LAK on r²SCAN geometries gives a Ga atom (bonded to 4 O; 3.40 Å from the defect) at interstitial H (charge -1; as a hydroxyl; nearest metals Zn at 2.3 Å, Zn at 2.5 Å, Zn at 2.6 Å, In at 2.7 Å and Ga at 3.3 Å) in amorphous InGaZnO4 (a-InGaZnO4) (remark: such values missed their lab check; a learned potential made the glass; it may ionize in a larger cell; metals trap two of the electrons, and in HSE06 such forms are almost never as stable as charge +1) a quadrupole coupling C_Q of ⁷¹Ga of 15.8 MHz.